Computed values

compound; space group; theory; onset of direct absorption at 1 per μm [eV]; calculated onset above band gap [eV]; onset of direct absorption at 10 per μm [eV]; direct absorption at 589 nm [per μm]; efficiency of an ideal solar cell 0.5 μm thick by direct absorption [%]
β-Sn2P2O7; P-1; r2SCAN shifted to the HSE06 gap; 4.79; 0.34; 5.21; 0.00; 0.0